{"formula": "InGaZnO₄ (amorphous)", "case": "O atom (bonded to 1 Ga and 2 Zn; 3.00 Å from the defect) at an O vacancy holding one H (charge +1; as H on metal; the missing O was bonded to 1 In, 1 Ga and 2 Zn; nearest metals Zn at 2.1 Å, Ga at 2.1 Å, In at 2.1 Å, Zn at 2.3 Å and Zn at 3.3 Å)", "xc": "LAK on r2SCAN geometries", "remark": "such values missed their lab check; a learned potential made the glass; the sign means little, as η is near 1", "quadrupole coupling C_Q of ¹⁷O [MHz]": -3.22}
{"formula": "amorphous In-Ga-O with In:Ga = 3:1", "case": "O atom (bonded to 4 In; to 3 In without the defect; 3.21 Å from the defect) at an O vacancy holding one H (charge +1; as H on metal; the missing O was bonded to 3 In and 1 Ga; nearest metals In at 2.1 Å, In at 2.4 Å, In at 2.5 Å, Ga at 3.2 Å and Ga at 3.4 Å)", "xc": "r2SCAN", "remark": "such values missed their lab check; a learned potential made the glass; includes a lasting rearrangement of the glass", "quadrupole coupling C_Q of ¹⁷O [MHz]": -2.96, "field-gradient asymmetry η": 0.68}